crystal	space group	case	functional	result
AgCo$_{3}$	Pm-3m	-	DFT-PBE	Θ$_{D}$ (elastic) 405.7 K
Cu$_{6}$SnMoS$_{8}$	Pm	(001) plane strained biaxially by +1%, remaining dimensions unchanged	DFT-PBEsol	⟨d$_{NN}$⟩ 2.278 Å; distance from tin to the closest atom in its first coordination shell 2.432 Å; maximum distance from Sn to its first-shell neighbors 2.440 Å